Simulation summary

Formula  Symmetry  Case  Method  Result  observed
α-GeTe  -  ε_biax = +1.2% in the (0001) plane  B3PW91  calculated band-gap energy 1.15 eV  unstrained GeTe (R3m): optical gap 0.8 eV (crystalline, approximate absorption edge, probably Burstein-shifted above the true gap)
hexagonal AsCuLi₂  P6₃/mmc  at the lattice parameters of Li₂CuP  optB88-vdW  DOS within ~0.2 eV of EF 0.083 states/eV per atom  -